First-principles data

rhombohedral ZrSeH$_{2}$ [No. 160] by r²SCAN → V/N 12 Å³ per atom
cubic YZrCu$_{2}$ [No. 225] by r²SCAN → V/N 19 Å³ per atom